First-principles data

Calculations on GaFe₂Ti₃ (space group P4/mmm, tetragonal) with r2SCAN+rVV10 (remark: doubtful: it includes the strain energy of another functional's geometry) yield an energy of formation of -0.3 eV/atom. With PBEsol, we obtain for SrMg5Se2S4 (space group C2) an energy of formation of -1.5 eV/atom. With PET-OMat-S (machine-learned potential), we obtain for CoCu2 (space group P2/m) an energy of formation of 0.1 eV/atom. With LDA, we obtain for BaCa3Sn2Sb4 (space group C2) (remark: doubtful: it includes the strain energy of another functional's geometry) an energy of formation of -0.8 eV/atom. With optB88-vdW, we obtain for Zr₄Se₂Te₃S₃ (space group Cm, monoclinic) (remark: doubtful: it includes the strain energy of another functional's geometry) an energy of formation of -1.3 eV/atom. Calculations on Sc5TiAs6 (space group C2/m) with r2SCAN+SOC (remark: doubtful: it includes the strain energy of another functional's geometry) yield an energy of formation of -1.5 eV/atom. Calculations on Hf8Co4Sn3Sb (space group Cm) with r2SCAN+rVV10 yield an energy of formation of -0.4 eV/atom. Calculations on Sb4ScBi3Se6Te6 (space group Pm) with PET-OMAD-S+D3(BJ) (machine-learned potential) yield an energy of formation of -0.4 eV/atom.